Simulation summary

Within PBEsol, ZrSn5N8 in R-3m is found to have a bulk elastic modulus of 180 GPa.